{"formula": "La4PTe3", "sg": "R-3m, rhombohedral", "xc": "HSE12s", "DOS within ~0.2 eV of EF [states/eV per atom]": 0.428}
{"formula": "Be4Cd2Se3Te3", "sg": "P3m1, trigonal", "case": "(0001) biaxial strain, ε = +1.6%", "xc": "PET-OMAD-S (machine-learned potential)", "strain energy per atom [meV/atom]": 3.766, "direction-averaged in-plane stress σip (positive for tension) [GPa]": 1.599}
{"formula": "MgAg2F8 (magnesium silver fluoride)", "sg": "I422, tetragonal", "xc": "vdW-DF-cx", "calculated Eg [eV]": 0.87}
{"formula": "V2GaC", "sg": "P63/mmc", "xc": "HSE06", "ΔEf [eV atom⁻¹]": -0.64}
{"formula": "Mg2PN3", "sg": "Cmc21", "case": "+0.75% uniaxial strain along [001]", "xc": "N12", "median energy of optical excitations [eV]": 9.178, "strain energy per atom [meV/atom]": 0.263, "uniaxial stress σ (positive in tension) [GPa]": 1.228}
{"formula": "ordered W0.6Mo0.4N", "sg": "Cm, monoclinic", "xc": "rSCAN", "DOS within ~0.2 eV of EF [states/eV per atom]": 0.516}
{"formula": "Zr2V2C3N", "sg": "R-3m", "xc": "r2SCAN", "bulk elastic modulus [GPa]": 265}
{"formula": "NaCuGa2Te4", "sg": "I-42m", "xc": "PBEsol", "V/N [Å³ per atom]": 30.0}